{"formula": "InGaZnO4 quenched into the amorphous state at 270 K ps⁻¹", "case": "Zn atom (neighbours O at 1.91 and 1.96 Å; H at 1.55 Å; nearest metal Zn at 3.03 Å; 1.55 Å from the defect) at interstitial H (charge -1; as H on metal; nearest metals Zn at 1.6 Å, Ga at 2.4 Å, Ga at 2.6 Å, Zn at 3.3 Å and Zn at 3.4 Å)", "xc": "LAK on r2SCAN geometries", "remark": "such values missed their lab check; a learned potential made the glass; usually not the lowest form at this charge; includes a lasting rearrangement of the glass", "⁶⁷Zn NMR quadrupolar coupling parameter C_Q [MHz]": 49.3, "electric field gradient asymmetry parameter": 0.65}